Q: What does DFT-HSE06 give for Sn2Ge3Se6 (C2)?
A: The mixing energy relative to Sn$_{5}$Se$_{6}$ and Ge$_{5}$Se$_{6}$ in the C2/m structure is -17.75 meV/atom.